First-principles data

## Ga1 Te4 Zr2 [No. 12]
r2SCAN+rVV10 results
E$_f$: -0.82 eV atom⁻¹

## Sr3PtAl3Ge2 [P-62m]
r²SCAN results
E$_f$: -0.66 eV atom⁻¹

## Cr1 H6 Ra2 [No. 225]
r²SCAN results
E$_f$: -0.42 eV atom⁻¹

## As1 Ba1 Bi1 Rh1 [No. 129]
r2SCAN+rVV10 results
E$_f$: -0.81 eV atom⁻¹

## Br1 Cs4 H1 Se1 [No. 107]
r2SCAN+rVV10 results
E$_f$: -1.20 eV atom⁻¹

## Hf1 In2 Pd5 [No. 139]
r²SCAN results
E$_f$: -0.68 eV atom⁻¹

## Ag1 Ga2 Sr2 [No. 38]
r²SCAN results
E$_f$: -0.35 eV atom⁻¹

## Ga3 N3 O1 Zn1 [No. 1]
r²SCAN results
E$_f$: -0.87 eV atom⁻¹

## TaNb2Mo2 [Cmcm]
r²SCAN results
E$_f$: -0.13 eV atom⁻¹

## Y3FeGe3 [C2/m]
r²SCAN results
E$_f$: -0.80 eV atom⁻¹

## In6 Y5 [No. 71]
r²SCAN results
E$_f$: -0.52 eV atom⁻¹

## Mo1 Ni6 Sc1 [No. 25]
r²SCAN results
E$_f$: -0.20 eV atom⁻¹

## Ba3 Fe2 Mn1 O8 [No. 164]
r2SCAN+U results
E$_f$: -2.35 eV atom⁻¹

## C$_{11}$H$_{11}$NO$_4$ [No. 4]
r2SCAN+rVV10 results
E$_f$: -0.33 eV atom⁻¹

## K3Ag2CdBr9 [P-3m1]
r2SCAN+rVV10 results
E$_f$: -1.10 eV atom⁻¹

## Br1 H1 Mg1 [No. 61]
r2SCAN+rVV10 results
E$_f$: -0.92 eV atom⁻¹

## Ni1 Np1 Sn1 [No. 62]
r²SCAN results
E$_f$: -0.49 eV atom⁻¹

## Fe1 Ge1 Ru1 V1 [No. 216]
r²SCAN results
E$_f$: -0.25 eV atom⁻¹

## Au1 Ca5 Zn4 [No. 123]
r²SCAN results
E$_f$: -0.34 eV atom⁻¹

## Ba1 Ga2 Mg3 [No. 12]
r²SCAN results
E$_f$: -0.32 eV atom⁻¹

## PdPtAuTe4 [Imma]
r2SCAN+rVV10 results
E$_f$: -0.27 eV atom⁻¹

## Hf3 Mg5 [No. 123]
r²SCAN results
E$_f$: 0.02 eV atom⁻¹

## Al6 La1 Sc1 [No. 187]
r²SCAN results
E$_f$: -0.38 eV atom⁻¹

## Hg3ZrSe2Cl6 [P-3m1]
r2SCAN+rVV10 results
E$_f$: -1.27 eV atom⁻¹